DFT results

At the HSE06 ΔSCF on r2SCAN+rVV10 geometries level, a surface Zr atom (bonded to 6 O, and to Cl of the adsorbate; 0.8 Å below the adsorbate-free surface's top heavy atom; one of 2 alike) beside reacted SiMe3Cl (split into C3H9Si (on O) and Cl (on Zr)) on bare monoclinic-phase ZrO₂ (1̄11) substrate (areal coverage of 0.75 per square nanometer) (remark: its lab check passed, but had no case like this; other products may be lower; less sure for a transition metal in a compound) shows a Zr 3d5/2 relative binding energy (substrate line set to zero) of -0.05 eV.